Relaxed structures from a DFT study of an O vacancy near the interface of Al2O3 on As-terminated In0.5Ga0.5As(001)

They can include metastable forms and reference structures, such as a clean host or a free molecule. Learned potentials proposed many of the starting structures, and made any amorphous part.

A reaction's end (Al58As56Ga24H6In24O80, charge +2), relaxed in r2SCAN:
248
Lattice="11.849 0 0 0 11.7451 0 -0.5169 -0.4714 31.2563" pbc="T T T"
As 7.941 2.115 0.188
As 4.099 4.745 0.172
As 8.286 7.784 0.202
As 0.895 0.702 0.272
H 5.184 5.796 0.348
As 10.607 4.86 0.39
As 0.583 6.56 0.417
As 9.689 9.807 0.593
As 3.716 9.513 0.894
In 6.191 8.9 1.391
In -0.021 2.821 1.551
In 5.7 2.998 1.583
Ga 8.568 0.121 1.709
Ga 2.503 5.778 1.749
Ga 2.564 11.631 1.817
Ga 9.049 5.994 1.885
In 11.691 8.671 1.878
As 3.887 7.656 2.665
As 4.142 1.417 3.036
As 7.364 4.497 3.014
As 10.069 1.533 3.091
As 7.353 10.314 3.233
As 1.428 4.225 3.268
As 1.28 10.25 3.362
As 10.157 7.364 3.523
Ga 8.672 2.948 4.587
In 5.675 0.006 4.652
In 11.53 0.077 4.714
Ga 2.864 2.854 4.652
In 5.899 5.817 4.708
Ga 2.739 8.799 4.66
In 11.735 5.723 4.789
Ga 8.733 8.881 4.777
As 1.451 1.432 6.115
As 7.325 1.47 6.07
As 4.173 4.409 6.072
As 1.474 7.285 6.144
As 4.129 10.24 6.116
As 10.022 4.325 6.153
As 7.324 7.407 6.168
As 10.068 10.307 6.233
Ga 2.775 -0.049 7.613
Ga 8.671 0.025 7.626
In 5.774 2.929 7.609
In 11.685 2.882 7.617
Ga 2.81 5.838 7.614
Ga 8.694 5.848 7.616
In 11.705 8.769 7.628
In 5.706 8.826 7.675
As 4.161 1.434 9.051
As 10.078 1.426 9.072
As 1.432 4.379 9.052
As 7.341 4.397 9.091
As 4.154 7.272 9.081
As 10.064 7.311 9.068
As 1.44 10.237 9.096
As 7.342 10.291 9.09
Ga 2.794 2.902 10.525
Ga 8.737 2.911 10.525
In 11.64 5.803 10.548
In 5.761 -0.008 10.599
In 11.669 -0.046 10.562
In 5.718 5.825 10.603
Ga 2.785 8.717 10.552
Ga 8.707 8.803 10.562
As 1.409 1.472 11.979
As 7.386 1.497 12.019
As 10.097 4.294 12.035
As 1.386 7.258 11.998
As 7.333 7.311 12.006
As 4.205 10.145 11.972
As 10.098 10.239 12.042
As 4.143 4.316 12.057
Ga 2.809 -0.081 13.294
Ga 8.68 5.786 13.409
Ga 8.776 0.052 13.483
Ga 2.69 5.749 13.485
In -0.172 8.723 13.522
In -0.146 2.872 13.6
In 5.812 2.916 13.574
In 5.768 8.722 13.593
As 4.159 1.301 14.781
As 1.462 10.313 14.807
As 4.031 7.191 14.929
As 9.997 7.197 14.879
As 7.436 10.331 14.886
As 10.153 1.406 15.13
As 1.418 4.316 15.136
As 7.345 4.489 15.057
Ga 8.805 8.837 16.316
Ga 2.871 8.922 16.292
In 5.641 -0.154 16.366
Ga 2.809 2.574 16.409
Ga 8.729 2.99 16.464
In 11.56 5.842 16.493
In -0.059 -0.175 16.598
In 5.528 5.776 16.576
As 0.778 8.038 17.506
As 6.621 8.005 17.528
H 8.449 0.361 17.711
As 7.343 1.404 17.738
As 4.597 3.552 17.737
As 2.164 0.608 17.771
As 10.663 9.53 17.916
As 4.718 9.648 17.885
As 10.039 4.532 18.236
H 1.104 7.76 18.959
Al 3.037 3.919 19.443
O 1.442 4.646 19.748
O 9.609 -0.251 19.794
O 6.925 5.865 19.82
O 0.016 1.947 19.899
Al -0.124 3.742 19.853
Al 6.947 7.8 19.928
Al 8.688 5.701 19.975
Al 1.575 1.007 20.079
Al 7.447 1.738 20.165
O 6.942 9.563 20.233
O 4.472 0.299 20.363
Al 10.383 1.124 20.407
O 8.794 7.476 20.445
O 9.102 2.373 20.479
Al 8.314 10.637 20.508
O 3.846 5.13 20.564
Al 5.597 10.765 20.6
O 2.754 2.463 20.662
O 6.079 2.752 20.732
Al 4.49 1.907 20.814
O 7.106 0.143 20.902
Al 5.509 5.679 20.855
Al 2.159 5.809 21.057
O 5.488 7.445 21.11
O 1.083 -0.192 21.255
O 2.646 7.484 21.479
O 11.201 3.777 21.598
O 8.798 4.92 21.588
O 0.412 6.323 21.609
Al 9.789 8.235 21.773
O -0.328 8.784 21.924
O 9.131 9.907 21.93
Al 9.359 3.284 22.048
Al 4.187 8.245 22.029
O 4.736 9.976 22.031
O 10.452 0.93 22.229
Al 0.631 10.311 22.347
O 6.261 5.055 22.386
O 4.421 2.592 22.537
Al 6.196 3.253 22.5
O 2.024 4.712 22.507
Al 1.076 7.736 22.52
Al 0.219 4.923 22.642
O 7.825 2.469 22.663
Al 2.728 3.147 22.765
Al 7.915 5.78 22.887
Al 9.789 11.159 22.972
O 9.099 7.157 23.053
O 1.857 9.326 23.14
O 1.265 2.357 23.32
Al 11.412 1.954 23.351
Al 4.832 10.937 23.586
O 10.137 3.105 23.727
O 11.345 10.794 23.714
O 5.92 0.706 23.755
O 4.101 7.689 23.758
O 8.507 -0.11 24.036
Al 7.518 1.388 24.026
O 3.559 0.457 24.143
O 6.109 3.143 24.346
O 8.312 4.77 24.331
O -0.339 5.219 24.31
Al 4.647 1.899 24.448
O 6.144 9.948 24.393
O 6.971 6.766 24.457
O 3.204 3.203 24.638
H -0.313 8.278 24.647
Al 2.651 8.584 24.581
Al 8.669 7.45 24.783
H 10.918 8.668 24.834
Al 5.282 7.091 24.905
O 3.791 9.943 24.876
O -0.088 1.377 25.006
Al 9.974 4.467 24.994
O 8.923 9.114 24.983
Al 7.742 10.317 25.011
Al 6.653 4.706 25.078
Al 0.879 6.347 25.1
Al 1.519 2.303 25.229
Al -0.167 -0.327 25.339
O 4.996 5.393 25.334
Al 2.995 -0.362 25.687
O 7.953 1.634 25.775
Al 3.501 4.526 25.816
O 2.423 5.855 25.874
O 1.302 10.661 25.903
O 9.587 6.527 25.955
Al 5.32 9.837 26.025
O 2.435 1.205 26.312
O 4.944 1.883 26.276
O 0.985 3.53 26.302
O 2.202 8.359 26.297
O 5.283 8.075 26.388
O 10.335 -0.019 26.485
O 9.873 3.456 26.464
Al 9.592 1.654 26.552
O 7.022 10.334 26.639
Al 6.579 2.322 26.67
O 6.829 4.088 26.722
O 0.303 6.701 26.801
O 4.304 10.977 26.989
Al 10.571 7.426 27.156
O 11.109 9.145 27.289
Al 1.092 9.461 27.331
Al 2.101 6.857 27.444
Al 3.499 1.939 27.539
O 3.469 3.762 27.465
Al 1.081 3.541 28.011
Al 10.618 10.742 27.967
Al 5.177 7.543 28.097
O 3.809 6.437 28.227
Al 7.666 9.967 28.25
O 6.889 1.933 28.343
O 9.385 1.879 28.344
Al 9.683 3.663 28.277
Al 6.742 4.777 28.334
O 8.367 8.391 28.271
O 0.478 11.011 28.405
O 6.566 6.512 28.467
O 1.849 2.02 28.674
O 11.338 4.014 28.74
O 1.641 5.246 28.662
O 1.765 8.348 28.669
Al 4.723 11.115 28.738
O 9.039 11.051 28.707
O 8.446 4.853 28.772
O 10.325 6.679 28.766
O 4.428 1.235 28.926
Al 3.613 4.807 28.947
O 4.666 9.017 28.945
Al 8.434 6.794 29.011
Al 8.024 0.772 29.141
O 6.521 11.069 29.095
O 5.413 4.006 29.196
Al -0.106 5.674 29.291
Al 1.548 0.356 29.395
O 2.983 10.905 29.428
Al 5.685 2.261 29.619
Al 3.015 9.116 29.654
H 9.628 9.493 30.425

A reaction's end (Al58As56Ga24H6In24O80, charge +2), relaxed in r2SCAN:
248
Lattice="11.849 0 0 0 11.7451 0 -0.5169 -0.4714 31.2563" pbc="T T T"
As 0.858 0.624 0.22
As 4.193 4.691 0.223
As 7.932 2.063 0.268
As 0.636 6.446 0.313
As 8.039 7.781 0.282
As 10.644 4.703 0.501
H 5.316 5.681 0.483
As 3.36 9.214 0.578
As 9.59 9.69 0.659
In 5.668 8.699 1.624
Ga 2.576 11.335 1.611
In -0.006 2.616 1.653
In 5.654 2.893 1.734
Ga 2.581 5.684 1.821
Ga 8.895 5.914 1.826
In 11.689 8.487 1.831
Ga 8.505 11.716 1.784
As 4.042 1.216 2.995
As 7.352 4.365 3.116
As 10.055 1.335 3.151
As 4.116 7.126 3.198
As 7.205 10.142 3.209
As 1.409 4.106 3.28
As 1.33 10.034 3.31
As 10.098 7.212 3.467
Ga 8.667 2.803 4.603
Ga 2.816 2.674 4.664
In 5.681 5.674 4.7
Ga 2.769 8.587 4.698
Ga 8.621 8.691 4.746
In 5.612 11.631 4.656
In 11.563 11.552 4.693
In 11.684 5.601 4.777
As 1.393 1.254 6.121
As 7.29 1.328 6.077
As 4.092 10.109 6.147
As 4.138 4.149 6.156
As 10 4.195 6.17
As 1.414 7.136 6.174
As 7.255 7.19 6.155
As 9.998 10.117 6.197
In 11.655 2.739 7.604
Ga 2.767 5.655 7.598
Ga 8.646 5.723 7.603
In 11.638 8.617 7.626
In 5.693 8.67 7.649
Ga 2.737 11.554 7.626
Ga 8.638 11.617 7.593
In 5.74 2.737 7.654
As 4.118 1.27 9.1
As 10.03 1.295 9.057
As 1.386 4.234 9.071
As 7.303 4.265 9.093
As 4.103 7.14 9.058
As 10.013 7.17 9.089
As 1.382 10.096 9.094
As 7.306 10.155 9.086
In 11.631 -0.158 10.537
Ga 2.76 2.776 10.527
Ga 8.701 2.795 10.508
In 11.608 5.681 10.543
Ga 2.746 8.589 10.532
Ga 8.67 8.688 10.549
In 5.73 -0.159 10.606
In 5.68 5.714 10.569
As 1.366 1.353 11.979
As 7.343 1.391 12.012
As 10.057 4.182 12.038
As 1.344 7.153 12.005
As 7.28 7.212 11.995
As 4.152 10.023 11.988
As 10.059 10.144 12.034
As 4.102 4.224 12.051
Ga 2.769 -0.18 13.293
Ga 8.647 5.706 13.372
Ga 8.746 -0.032 13.454
In 5.771 2.829 13.545
Ga 2.662 5.662 13.474
In -0.195 8.656 13.504
In -0.171 2.773 13.581
In 5.734 8.626 13.588
As 4.11 1.231 14.78
As 9.951 7.141 14.849
As 1.416 10.249 14.842
As 3.988 7.111 14.943
As 7.405 10.265 14.872
As 7.305 4.424 15.026
As 10.126 1.318 15.122
As 1.386 4.23 15.126
In 5.619 -0.21 16.336
Ga 8.781 8.784 16.294
Ga 2.843 8.857 16.29
Ga 2.768 2.51 16.402
Ga 8.688 2.916 16.385
In 11.529 5.789 16.422
In -0.107 -0.235 16.632
In 5.524 5.722 16.559
As 0.741 7.964 17.503
As 6.573 7.993 17.48
H 8.413 0.339 17.705
As 7.311 1.382 17.715
As 4.584 3.482 17.73
As 2.089 0.609 17.839
As 10.629 9.451 17.934
As 4.672 9.625 17.884
As 10.011 4.529 18.203
H 1.057 7.631 18.955
Al 3.036 3.984 19.374
O 9.609 -0.202 19.685
Al -0.143 3.81 19.809
O 1.461 4.745 19.779
O 6.922 5.931 19.752
Al 6.95 7.886 19.848
Al 8.667 5.749 19.911
O 0.013 2.026 20.045
Al 1.601 1.126 20.138
Al 7.469 1.789 20.119
O 6.954 9.649 20.167
O 4.491 0.412 20.347
O 8.805 7.529 20.37
Al 10.391 1.086 20.453
O 9.136 2.367 20.495
O 3.914 5.205 20.467
Al 8.329 10.725 20.467
Al 5.613 10.863 20.547
Al 4.539 2.037 20.736
O 2.778 2.594 20.7
O 6.138 2.855 20.705
Al 5.559 5.758 20.823
O 7.116 0.218 20.884
Al 2.321 5.876 21.01
H -0.216 6.355 20.996
O 5.512 7.528 21.055
O 2.663 7.6 21.338
O 1.196 0.032 21.442
O 11.118 4.125 21.464
O 8.71 5.019 21.553
Al 9.797 8.332 21.649
O 0.449 6.357 21.694
O -0.29 8.897 21.817
Al 9.355 3.409 21.932
Al 4.226 8.354 21.942
O 9.127 9.95 21.854
O 4.756 10.074 21.991
O 10.522 0.689 22.226
Al 1.164 7.957 22.333
O 6.254 5.169 22.389
Al 0.605 10.487 22.399
O 4.463 2.697 22.522
Al 6.231 3.368 22.464
O 2.224 4.952 22.523
O 7.846 2.617 22.674
Al 2.773 3.282 22.653
Al 0.407 4.674 22.745
Al 7.937 5.94 22.89
O 1.061 2.898 22.995
O 9.303 7.211 22.961
O 1.897 9.471 23.041
Al -0.346 1.836 23.175
Al 9.717 10.911 23.215
O 10.212 3.014 23.495
Al 4.83 11.022 23.556
O 4.117 7.76 23.657
O 5.939 0.778 23.753
H 1.443 7.294 23.819
O 11.374 10.735 23.857
O 8.49 0.089 24.043
O 3.557 0.543 24.14
Al 7.516 1.56 24.066
O 7.109 7.086 24.206
O 6.148 3.189 24.33
O 8.354 4.885 24.342
Al 4.686 1.95 24.426
O -0.268 5.091 24.416
O 6.134 10.031 24.362
Al 2.645 8.642 24.471
O 9.038 9.491 24.481
O 3.144 3.269 24.618
Al 8.83 7.767 24.594
O 0.358 1.354 24.723
Al 5.412 7.204 24.729
Al 9.977 4.221 24.779
O 3.78 9.988 24.857
Al 7.71 10.499 24.942
Al 6.735 4.663 25.121
O 5.132 5.5 25.223
Al -0.065 -0.199 25.376
Al 1.652 2.392 25.352
Al 3.058 -0.286 25.702
Al 3.657 4.627 25.789
O 2.384 5.805 25.84
O 7.947 1.71 25.881
Al 0.683 5.295 25.935
O 1.382 10.77 25.943
O 9.581 7.108 25.972
Al 5.344 9.847 25.993
O 1.982 8.356 26.079
O 4.993 1.946 26.248
O 10.064 3.414 26.254
O 5.285 8.08 26.276
O 2.517 1.284 26.383
O 10.524 0.317 26.546
O 0.975 3.597 26.461
O 7.128 10.22 26.582
Al 9.553 1.879 26.79
Al 6.587 2.358 26.795
O 6.856 4.131 26.771
O 4.437 11.085 26.907
O 0.406 6.408 27.306
Al 2.187 7.046 27.301
O 11.072 9.329 27.286
Al 1.076 9.554 27.279
O 3.615 3.822 27.385
Al 10.058 7.861 27.448
Al 3.598 2.026 27.574
Al 5.193 7.57 28.012
Al 10.703 10.973 28.001
O 3.79 6.477 28.125
Al 7.731 10.028 28.234
Al 1.027 3.459 28.294
O 8.492 8.442 28.294
Al 6.764 4.831 28.387
O 6.605 6.585 28.402
O 0.558 11.081 28.398
O 6.915 2.018 28.454
O 1.893 8.482 28.484
O 9.398 2.021 28.591
O 9.072 11.156 28.639
O 1.914 2.01 28.723
Al 4.799 11.206 28.676
O 11.278 4.083 28.772
O 4.751 9.101 28.769
O 4.517 1.316 28.926
O 1.776 4.954 28.897
O 10.217 6.766 28.854
Al 3.596 4.831 28.951
Al -0.05 5.821 29.03
O 6.588 11.13 29.029
O 8.373 4.881 29.053
O 5.411 4.085 29.21
Al 8.38 6.809 29.237
Al 7.998 0.801 29.261
O 3.075 11.007 29.277
Al 1.629 0.357 29.441
Al 9.656 3.658 29.361
Al 3.111 9.233 29.563
Al 5.695 2.363 29.753
H 9.461 9.45 30.476

A reaction's end (Al58As56Ga24H6In24O80, charge +2), relaxed in r2SCAN:
248
Lattice="11.849 0 0 0 11.7451 0 -0.5169 -0.4714 31.2563" pbc="T T T"
As 4.051 4.676 0.132
As 0.541 6.471 0.167
As 8.211 7.753 0.191
As 0.915 0.664 0.256
As 7.888 2.069 0.273
As 10.613 4.698 0.358
H 5.132 5.719 0.367
As 9.65 9.743 0.606
As 3.7 9.482 0.886
In 6.142 8.823 1.451
In 0.002 2.706 1.597
In 5.618 2.945 1.598
Ga 2.402 5.723 1.629
Ga 8.538 0.04 1.737
Ga 8.966 5.927 1.777
In 11.687 8.513 1.768
Ga 2.53 11.555 1.83
As 3.809 7.583 2.601
As 4.096 1.345 3.047
As 7.325 4.434 2.986
As 10.043 1.461 3.099
As 1.397 4.206 3.243
As 1.207 10.14 3.307
As 7.321 10.249 3.262
As 10.13 7.248 3.436
Ga 2.825 2.807 4.634
Ga 8.642 2.89 4.575
Ga 2.689 8.729 4.622
In 5.639 -0.052 4.669
In 11.508 -0.014 4.702
In 5.884 5.751 4.707
Ga 8.727 8.78 4.738
In 11.691 5.665 4.784
As 1.417 1.37 6.089
As 7.299 1.415 6.063
As 4.146 4.348 6.055
As 9.987 4.261 6.147
As 1.441 7.222 6.125
As 4.08 10.164 6.092
As 7.307 7.345 6.155
As 10.04 10.217 6.21
Ga 2.744 -0.11 7.595
Ga 8.645 -0.05 7.606
In 11.654 2.813 7.606
In 5.744 2.87 7.604
Ga 2.78 5.779 7.6
Ga 8.665 5.787 7.614
In 11.682 8.704 7.625
In 5.674 8.767 7.656
As 4.13 1.371 9.036
As 1.401 4.319 9.033
As 10.046 1.358 9.055
As 7.309 4.341 9.085
As 4.125 7.214 9.065
As 10.037 7.25 9.06
As 1.412 10.182 9.084
As 7.308 10.231 9.073
Ga 2.765 2.845 10.511
Ga 8.708 2.851 10.514
In 11.616 5.744 10.542
Ga 2.76 8.663 10.543
In 5.734 -0.064 10.592
In 11.641 -0.102 10.557
In 5.688 5.773 10.598
Ga 8.677 8.747 10.551
As 1.381 1.419 11.967
As 7.357 1.445 12.009
As 10.07 4.235 12.024
As 4.112 4.258 12.042
As 1.358 7.208 11.988
As 7.304 7.261 11.996
As 4.177 10.093 11.966
As 10.066 10.186 12.03
Ga 2.783 -0.128 13.289
Ga 8.655 5.736 13.398
Ga 8.752 0.005 13.477
Ga 2.664 5.695 13.474
In -0.199 8.678 13.516
In -0.171 2.818 13.597
In 5.783 2.867 13.57
In 5.746 8.676 13.592
As 4.128 1.258 14.78
As 1.428 10.276 14.802
As 4.008 7.135 14.91
As 9.968 7.152 14.868
As 7.409 10.294 14.881
As 7.321 4.441 15.044
As 10.128 1.356 15.127
As 1.389 4.268 15.127
Ga 8.777 8.795 16.31
Ga 2.849 8.874 16.262
In 5.616 -0.188 16.369
Ga 2.781 2.532 16.414
Ga 8.706 2.947 16.462
In 11.525 5.791 16.485
In -0.084 -0.217 16.615
In 5.512 5.736 16.57
As 0.76 7.985 17.481
As 6.588 7.976 17.506
H 8.425 0.325 17.692
As 7.323 1.368 17.741
As 4.573 3.518 17.733
As 2.133 0.58 17.794
As 10.645 9.476 17.913
As 4.671 9.605 17.856
As 10.012 4.48 18.229
H 1.096 7.709 18.933
Al 3.033 3.938 19.44
O 9.586 -0.261 19.706
O 1.43 4.644 19.743
Al -0.129 3.708 19.845
O 6.899 5.876 19.81
Al 6.937 7.814 19.906
O 0.024 1.91 19.977
Al 8.657 5.691 19.967
Al 1.599 0.997 20.123
Al 7.475 1.72 20.173
O 6.936 9.583 20.196
O 4.5 0.312 20.335
O 8.795 7.469 20.387
Al 10.398 1.024 20.464
O 9.141 2.314 20.496
Al 8.329 10.642 20.501
O 3.839 5.155 20.551
Al 5.622 10.788 20.627
O 2.776 2.48 20.667
O 6.11 2.769 20.699
Al 4.523 1.926 20.776
O 7.12 0.143 20.929
Al 5.501 5.709 20.869
Al 2.144 5.832 21.048
O 5.477 7.477 21.097
O 1.193 -0.194 21.332
O 11.167 3.856 21.546
O 2.637 7.504 21.484
O 8.758 4.937 21.591
O 0.404 6.344 21.619
Al 9.844 8.222 21.674
O -0.3 8.824 21.918
O 9.144 9.862 21.867
Al 9.364 3.304 21.989
Al 4.177 8.267 22.025
O 4.736 9.997 22.038
O 10.511 0.692 22.237
O 6.254 5.089 22.402
Al 0.638 10.34 22.416
O 4.453 2.606 22.511
Al 6.208 3.292 22.463
O 2.033 4.739 22.495
Al 1.067 7.747 22.53
O 7.822 2.529 22.645
Al 0.219 4.924 22.64
Al 2.743 3.162 22.694
Al 7.939 5.846 22.926
O 9.247 7.154 22.991
O 1.264 2.409 23.247
O 1.85 9.304 23.196
Al 9.737 10.885 23.182
Al 11.449 1.792 23.294
O 10.157 2.968 23.605
Al 4.829 10.958 23.588
O 5.931 0.715 23.766
O 4.115 7.698 23.755
O 11.384 10.737 23.841
O 8.495 0.035 24.02
O 3.559 0.461 24.14
Al 7.508 1.499 24.057
O 7.066 7 24.246
O 6.155 3.108 24.339
O -0.383 5.157 24.328
Al 4.662 1.897 24.433
O 8.336 4.81 24.383
O 6.14 9.982 24.398
O 9.013 9.434 24.538
O 3.248 3.23 24.598
Al 8.747 7.715 24.612
Al 2.67 8.566 24.608
Al 5.396 7.134 24.819
H -0.228 8.254 24.75
O 0.055 1.339 24.944
Al 9.998 4.207 24.888
O 3.789 9.942 24.904
H 11.088 8.729 24.993
Al 7.714 10.482 24.97
Al 6.703 4.603 25.125
Al 1.566 2.327 25.172
Al 0.822 6.272 25.172
O 5.103 5.431 25.283
Al -0.13 -0.291 25.426
Al 3.015 -0.343 25.7
Al 3.556 4.566 25.769
O 7.933 1.608 25.878
O 2.431 5.874 25.887
O 9.461 6.997 25.985
Al 5.339 9.836 26.022
O 1.343 10.692 25.993
O 2.472 1.24 26.297
O 4.97 1.857 26.267
O 1.068 3.563 26.263
O 5.324 8.073 26.347
O 2.139 8.341 26.304
O 9.961 3.38 26.376
O 10.41 0.129 26.602
O 7.093 10.301 26.619
Al 9.552 1.761 26.748
Al 6.573 2.28 26.762
O 6.823 4.045 26.774
O 0.238 6.639 27.028
O 4.35 10.991 26.991
Al 10.478 7.594 27.224
O 3.59 3.789 27.405
O 11.124 9.25 27.353
Al 1.119 9.502 27.383
Al 3.532 1.978 27.505
Al 2.182 6.88 27.454
Al 1.062 3.523 27.974
Al 5.229 7.556 28.059
Al 10.665 10.854 28.056
O 3.856 6.462 28.224
Al 7.686 10.02 28.264
O 6.882 1.955 28.442
Al 6.757 4.761 28.369
O 6.6 6.506 28.404
O 8.343 8.452 28.369
O 0.534 11.047 28.474
O 9.38 1.948 28.576
O 1.729 5.213 28.587
O 1.872 2.053 28.663
O 11.349 4.074 28.682
O 1.815 8.365 28.687
O 9.05 11.106 28.75
Al 4.745 11.151 28.733
O 10.23 6.735 28.766
O 4.423 1.265 28.92
Al 3.621 4.809 28.904
O 8.402 4.859 28.947
Al -0.061 5.807 28.86
O 4.717 9.023 28.922
Al 8.389 6.815 29.012
Al 9.692 3.642 29.109
O 6.535 11.113 29.092
O 5.41 4.036 29.241
Al 7.991 0.776 29.25
Al 1.622 0.394 29.418
O 3.039 10.915 29.449
Al 5.643 2.295 29.682
Al 3.081 9.123 29.661
H 9.512 9.462 30.422

A reaction's end (Al58As56Ga24H6In24O80, charge +2), relaxed in r2SCAN:
248
Lattice="11.849 0 0 0 11.7451 0 -0.5169 -0.4714 31.2563" pbc="T T T"
As 4.186 4.711 0.249
As 0.831 0.631 0.269
As 7.899 2.086 0.278
As 0.633 6.449 0.327
As 8.02 7.774 0.316
As 10.636 4.713 0.514
H 5.312 5.705 0.468
As 3.35 9.215 0.621
As 9.584 9.684 0.668
In 5.67 8.71 1.639
Ga 2.574 11.35 1.628
In -0.004 2.645 1.673
In 5.654 2.91 1.736
Ga 8.504 -0.01 1.775
Ga 2.581 5.712 1.834
In 11.695 8.501 1.835
Ga 8.895 5.916 1.85
As 4.052 1.234 2.994
As 10.053 1.354 3.148
As 7.352 4.377 3.126
As 4.126 7.143 3.211
As 7.215 10.162 3.206
As 1.424 4.129 3.289
As 1.334 10.045 3.319
As 10.111 7.226 3.471
Ga 8.678 2.823 4.602
In 5.633 11.661 4.65
Ga 2.839 2.697 4.656
In 5.699 5.7 4.704
Ga 2.787 8.611 4.7
Ga 8.641 8.718 4.736
In 11.574 11.581 4.681
In 11.706 5.628 4.78
As 1.418 1.277 6.099
As 7.311 1.351 6.076
As 4.16 4.172 6.148
As 7.28 7.219 6.142
As 4.116 10.139 6.136
As 10.021 4.217 6.16
As 1.438 7.162 6.173
As 10.02 10.143 6.183
Ga 8.674 -0.1 7.579
In 5.771 2.774 7.642
In 11.696 2.77 7.576
Ga 2.801 5.687 7.586
Ga 8.678 5.757 7.582
In 5.729 8.708 7.627
In 11.668 8.657 7.611
Ga 2.768 11.592 7.606
As 10.083 1.323 9.027
As 1.426 4.258 9.046
As 4.144 7.178 9.032
As 4.149 1.31 9.079
As 7.34 4.303 9.07
As 10.046 7.205 9.064
As 1.417 10.139 9.071
As 7.346 10.183 9.065
In -0.165 -0.112 10.523
Ga 2.807 2.822 10.51
Ga 8.762 2.835 10.456
In 11.651 5.715 10.498
In 5.727 5.763 10.543
Ga 2.796 8.643 10.491
Ga 8.712 8.719 10.527
In 5.778 -0.112 10.564
As 7.414 1.429 11.944
As 1.396 7.193 11.934
As 4.209 10.074 11.943
As 1.422 1.4 11.967
As 10.102 4.226 11.994
As 4.155 4.275 12.025
As 7.331 7.245 11.982
As 10.104 10.181 12.003
Ga 2.86 -0.115 13.266
Ga 8.791 0.012 13.408
Ga 2.715 5.742 13.42
Ga 8.701 5.73 13.352
In -0.14 8.674 13.435
In -0.126 2.836 13.539
In 5.886 2.895 13.466
In 5.788 8.691 13.544
As 4.25 1.316 14.704
As 1.494 10.249 14.742
As 10.008 7.18 14.809
As 7.449 10.325 14.843
As 4.049 7.184 14.894
As 1.422 4.335 15.048
As 7.374 4.456 15.02
As 10.153 1.38 15.061
Ga 2.883 2.68 16.241
Ga 8.822 8.822 16.23
In 5.675 -0.147 16.33
Ga 2.91 8.915 16.259
Ga 8.756 2.953 16.403
In 11.572 5.856 16.414
In -0.033 -0.182 16.452
In 5.576 5.796 16.502
As 2.198 0.716 17.469
As 0.798 8.035 17.475
As 6.654 8.032 17.48
As 4.601 3.654 17.697
H 8.53 0.344 17.832
As 7.412 1.391 17.774
As 10.693 9.53 17.803
As 4.761 9.665 17.875
As 10.024 4.578 18.193
H 1.07 7.739 18.939
Al 3.043 4.102 19.382
Al 1.621 1.191 19.68
O 0.069 2.18 19.784
Al -0.113 3.969 19.838
O 1.457 4.866 19.77
O 6.894 5.899 19.765
Al 8.642 5.686 19.888
Al 6.968 7.855 19.859
O 10.012 11.309 20.118
Al 7.45 1.778 20.184
O 7.052 9.616 20.238
O 4.631 0.399 20.34
Al 10.56 1.238 20.387
O 2.791 2.541 20.369
O 8.793 7.449 20.375
O 1.088 -0.269 20.465
O 9.171 2.284 20.533
O 3.838 5.282 20.57
Al 5.694 10.827 20.575
Al 4.47 2.016 20.728
O 6.103 2.813 20.728
Al 8.432 10.648 20.657
Al 5.523 5.748 20.839
O 7.259 0.178 20.92
Al 2.176 5.992 21.07
O 5.537 7.521 21.083
Al -0.317 10.75 21.065
O 2.643 7.736 21.379
O 8.731 4.934 21.532
O 11.192 4.038 21.565
Al 9.808 8.133 21.65
O 11.446 9.007 21.555
O 0.385 6.558 21.705
O 11.055 0.653 22.047
Al 9.371 3.339 21.979
Al 4.251 8.347 21.962
O 9.104 9.754 22.044
O 4.786 10.063 22.02
Al 1.067 8.139 22.228
O 6.252 5.114 22.376
O 4.361 2.714 22.472
Al 6.182 3.303 22.488
O 2.05 4.93 22.538
O 7.824 2.535 22.671
Al 0.244 5.096 22.698
Al 2.78 3.398 22.907
Al 7.92 5.81 22.873
O 9.234 7.124 23.035
O 1.666 9.576 23.189
Al -0.265 1.78 23.271
O 1.301 2.586 23.32
O 10.191 2.858 23.517
H 0.881 10.05 23.57
Al 9.584 10.38 23.618
Al 4.782 11.007 23.591
O 5.925 0.768 23.733
O 4.087 7.746 23.67
H 1.455 7.36 23.775
Al 7.55 1.423 24.043
O 8.442 -0.122 24.095
O 11.194 10.532 24.124
O 3.563 0.512 24.174
O 6.087 3.2 24.324
O 8.362 4.776 24.316
O 7.029 6.848 24.34
O -0.36 5.084 24.422
Al 4.676 1.932 24.485
Al 2.538 8.567 24.508
O 6.013 10.012 24.467
O 3.235 3.312 24.696
Al 8.717 7.514 24.728
O 8.774 9.251 24.742
Al 9.955 4.091 24.795
Al 5.314 7.143 24.788
O 0.135 1.3 24.906
O 3.658 9.938 24.893
Al 6.692 4.691 25.109
Al 7.549 10.434 25.123
Al 1.564 2.353 25.234
O 5.054 5.466 25.3
Al -0.2 -0.27 25.504
Al 2.958 -0.309 25.715
O 7.923 1.637 25.857
Al 3.605 4.617 25.892
Al 0.621 5.273 25.948
O 2.323 5.794 25.872
O 1.303 10.762 26.046
O 9.553 6.928 26.076
O 1.887 8.324 26.13
Al 5.171 9.796 26.073
O 2.471 1.305 26.313
O 4.979 1.898 26.28
O 10.023 3.334 26.291
O 5.179 8.027 26.316
O 0.941 3.575 26.414
O 10.393 0.214 26.686
O 6.951 10.172 26.73
Al 9.511 1.804 26.842
Al 6.577 2.334 26.773
O 6.849 4.107 26.755
O 4.305 11.068 26.956
O 0.341 6.363 27.343
Al 2.115 7.012 27.344
Al 1.005 9.514 27.342
O 3.556 3.771 27.448
O 11.001 9.258 27.357
Al 10.018 7.777 27.513
Al 3.535 1.974 27.561
Al 5.124 7.51 28.052
Al 10.608 10.88 28.118
Al 0.973 3.401 28.249
O 3.721 6.421 28.16
O 8.434 8.381 28.333
O 6.866 1.949 28.431
Al 6.723 4.789 28.382
O 6.547 6.539 28.426
Al 7.62 9.955 28.358
O 1.837 8.435 28.536
O 0.467 11.001 28.494
O 9.335 1.97 28.639
O 1.837 1.935 28.688
Al 4.721 11.199 28.72
O 11.227 4.019 28.77
O 4.69 9.053 28.782
O 8.972 11.076 28.75
O 4.445 1.295 28.945
O 1.711 4.883 28.915
O 10.17 6.704 28.928
Al 3.534 4.777 28.998
O 8.319 4.832 29.08
Al -0.091 5.748 29.063
O 6.491 11.093 29.139
O 5.381 4.041 29.214
Al 7.932 0.76 29.302
Al 8.33 6.751 29.282
O 3.01 10.97 29.322
Al 9.61 3.613 29.387
Al 1.56 0.317 29.468
Al 3.061 9.196 29.597
Al 5.658 2.326 29.733
H 9.474 9.396 30.484
